DFT results

Crystal; Space group; Case; Method; Remark; Result
chalcopyrite LiGaTe2; I-42d; (110) surface, sites: 1; the study of adsorption in the RPA (on RPBE's orbitals and r2SCAN's structures); -; adsorption energy of H2O in the RPA -0.93 eV
gallium vanadate (GaVO4); I-4, #82; (100) face, sites: 1; RPA, on RPBE's structures; relaxed again to a volume 10% larger than its try's; "adsorption energy of H2O in the RPA -1.06 eV; adsorption energy of NH3 in the RPA -1.59 eV; adsorption energy of H2O less that of NH3 in the RPA 0.53 eV"
(100) W3Ni2Ir3 surface; Amm2, #38; sites: 1; RPA, on RPBE's structures; -; "adsorption energy of H2O in the RPA -0.84 eV; adsorption energy of NH3 in the RPA -1.30 eV; adsorption energy of H2O less that of NH3 in the RPA 0.46 eV"
MoTeO6; R-3; (01-12) surface, sites: 1; RPA, on RPBE's structures; relaxed again to a volume 9% larger than its try's; adsorption energy of H2O in the RPA -0.80 eV
PbHfTi2O8; C2/c; (010) surface, sites: 1; the study of adsorption in the RPA (on RPBE's orbitals and r2SCAN+rVV10's structures); -; adsorption energy of H2O in the RPA -1.10 eV